compound	space group	method	result
PrHfSbO₆	P312	crystal optics for second-harmonic generation (r²SCAN's bands, shifted to HSE06's gap)	min. phase-matched λ2ω 271 nm; Δn(1064 nm) 0.118; spatial walk-off in the optimum phase-matching direction for SHG of 1064 nm light 3.3 deg
SrAg2SnS4	I222	crystal optics for second-harmonic generation (r²SCAN+rVV10's bands, shifted to HSE06's gap)	min. phase-matched λ2ω 1295 nm; Δn(1550 nm) 0.275